Simulation summary

With r2SCAN, we obtain for AlFe2Ti [P4/mmm] a density of states N(E) averaged over approximately E_F ± 0.4 eV of 0.890 states/eV per atom, a spin polarization near the Fermi level of -63.12 % and a maximum spin magnetic moment on a single atom of 0.527 μB. Calculations on AuCu2 [Cmcm] with LDA (remark: doubtful: it includes the strain energy of another functional's geometry) yield an E_f of -0.03 eV/atom. With r2SCAN, we obtain for ordered Hf3Sn0.5Ge0.5N [C2/m] (superlattice with 2/2 periodicity) a cell volume per atom of 16.7 Å^3/atom. Calculations on Cd2K2O4RbTl [P4mm] (superlattice with 1/1 periodicity) with PBEsol yield an effective mass of electrons of 1.03 m0. With r2SCAN, we obtain for ZrTaNbN [P4mm] (1 + 1 superlattice) a cell volume per atom of 15.4 Å^3/atom. With HSE06, we obtain for Au3InSb2 [I4/mmm] a theoretical E_gap of 0.00 eV. With optPBE-vdW, we obtain for Pb5S6Sn [P4/mmm] an E_f of -0.68 eV/atom. Calculations on NaLiTa2O6 [R3] (1 + 1 superlattice) with PBEsol yield a theoretical E_gap of 3.39 eV. Calculations on ordered Ba0.5Sr0.5Pb2 [P21/m] (superlattice with 2/2 periodicity) with r2SCAN yield an average distance d_avg from Ba to the 6 nearest atoms of 3.507 Å and an average distance d_avg from Sr to the 6 nearest atoms of 3.417 Å. Calculations on MoRuCo [P63/mmc] with r2SCAN yield a theoretical E_gap of 0.00 eV. Calculations on A15 GeMo3 [Pm-3n] with PBEsol+DMFT yield a largest screened d-shell local moment in the paramagnetic phase of 0.065 μB, an instantaneous d-shell moment (maximum over sites) of 1.748 μB and a quasiparticle mass renormalization of 1.101. With PBEsol, we obtain for ordered Zn0.5Cd0.5As2 [F222] (superlattice with 1/1 periodicity) (remark: doubtful) a mean high-frequency relative permittivity of 17.27 and a n_∞ (orientational average) of 4.155. With MACE-MPA-0 (machine-learned potential), we obtain for Co4CuNiRu6 [P3m1] (superlattice with 2/2 periodicity) a cell volume per atom of 12.8 Å^3/atom. With PBEsol, we obtain for AsB2P [P-4m2] (superlattice with 4/4 periodicity) an absorption edge at α = 10 μm⁻¹ of 3.381 eV, a 589 nm reflectivity of 29.67 %, a refractive index at 589 nm of 3.393, an imaginary part of the refractive index at 589 nm of 0.004, a refractive index at 193 nm of 2.554 and an imaginary part of the refractive index at 193 nm of 3.546. Calculations on AuO [C2/m] with HSE06+D3(BJ) yield a theoretical E_gap of 0.73 eV. Calculations on Ga2SSe2 [I41md] with HSE06 yield an absorption edge at α = 10 μm⁻¹ of 3.918 eV, a 589 nm reflectivity of 16.54 %, a refractive index at 589 nm of 2.371, an imaginary part of the refractive index at 589 nm of 0.000, a refractive index at 193 nm of 2.685 and an imaginary part of the refractive index at 193 nm of 1.644. With MACE-MPA-0 (machine-learned potential), we obtain for AgTi2Zr2 [Cmme] (superlattice with 2/2 periodicity) (remark: doubtful: it relaxed to a cell whose proportions differ from the given one's by over 8%) a cell volume per atom of 19.7 Å^3/atom. Calculations on F2SSc2Se [P4mm] (superlattice with 1/1 periodicity) with PET-MAD-S 1.6 (machine-learned potential) yield an elastic-constant Debye temperature T_D of 461.3 K. Calculations on CoAlGe [Pnma] with r2SCAN yield an E_f of -0.26 eV/atom. With PET-OMat-S (machine-learned potential), we obtain for GeMnMoTa [F-43m] a Hill shear modulus of 62.82 GPa, an aggregate Young's modulus Y (VRH) of 168.7 GPa, a c11 of 228.3 GPa, a c12 of 154.6 GPa, a c44 of 89.74 GPa and a highest phonon frequency at q = 0 for the cell used in the calculation of 222.2 1/cm. With r2SCAN, we obtain for ordered Hf0.5Zr0.5NiAuSi2 [P-4m2] (superlattice with 2/2 periodicity) a density of states N(E) averaged over approximately E_F ± 0.4 eV of 0.350 states/eV per atom. With r2SCAN, we obtain for CoHf2Ni [Amm2] a cell volume per atom of 15.6 Å^3/atom. With r2SCAN, we obtain for ordered Ta3Al0.5Ga0.5 [C2/m] (superlattice with 2/2 periodicity) a 589 nm reflectivity of 55.39 %, a refractive index at 589 nm of 3.553, an imaginary part of the refractive index at 589 nm of 3.336, a refractive index at 193 nm of 1.703 and an imaginary part of the refractive index at 193 nm of 2.404. With r2SCAN, we obtain for FeMnTa [Imma] a theoretical E_gap of 0.00 eV.